Calculated properties

Task: estimate the PBEsol+D3(BJ) result for a freestanding sheet of Sb2SSeTe (parallel-stacked bilayer, Te on top of Se) (remark: doubtful).
Answer: ionisation energy 5.80 eV

Task: estimate the r2SCAN+D3(BJ) result for a sheet of Bi2Se2Te (two layers, turned 180°, Se over Te).
Answer: ionisation energy 5.84 eV

Q: What does PBE+D3(BJ) give for a freestanding sheet of MoTe2 (bilayer, 180° twist, Te on top of Te)?
A: The ionisation energy is 4.84 eV.

Q: What does rev-vdW-DF2 give for a freestanding sheet of SnSe2?
A: The ionisation energy is 6.13 eV.

Task: estimate the PBE+D3(BJ) result for a sheet of WSeTe (remark: doubtful).
Answer: ionisation energy 4.57 eV

Q: What does HSE06 give for a freestanding sheet of ScSbSe2Te (remark: doubtful)?
A: The ionisation energy is 4.94 eV.

Q: What does PBE+D3(BJ) give for a sheet of AsSbSe2Te (two layers, turned 180°, Se over Te) (remark: doubtful)?
A: The ionisation energy is 5.20 eV.

Task: estimate the r2SCAN+D3(BJ) result for a freestanding sheet of GaS (parallel-stacked bilayer, S on top of S).
Answer: ionisation energy 6.37 eV

Q: What does LDA give for a freestanding sheet of Bi2MnTe4?
A: The ionisation energy is 4.87 eV.

Task: estimate the r2SCAN+rVV10 result for a freestanding sheet of Bi2PbTe4 (parallel-stacked bilayer, Te on top of Te).
Answer: ionisation energy 5.49 eV

Q: What does PBE+D3(BJ) give for a freestanding sheet of ordered AlTe0.5Se0.5 (remark: doubtful)?
A: The ionisation energy is 5.17 eV.

Task: estimate the r2SCAN result for a freestanding sheet of ZrS2 (bilayer, parallel stacking, S above subsurface S).
Answer: ionisation energy 6.69 eV

Task: estimate the PBEsol result for a freestanding sheet of Sb2SeTe2 (2L, θ = 180°, Se aligned over a subsurface Te atom) (remark: doubtful).
Answer: ionisation energy 4.47 eV

Q: What does LDA give for a freestanding sheet of WTe2 (parallel-stacked bilayer, Te on top of W) (remark: doubtful)?
A: The ionisation energy is 4.24 eV.

Q: What does PBEsol+D3 give for a freestanding sheet of BiSbSeTe2 (double layer, interlayer rotation 180°, Te at the Se top site) (remark: doubtful)?
A: The ionisation energy is 5.00 eV.

Task: estimate the r2SCAN result for a freestanding sheet of HfSe2 (bilayer, one layer rotated by 180°, Se over deeper-lying Se) (remark: doubtful).
Answer: ionisation energy 5.74 eV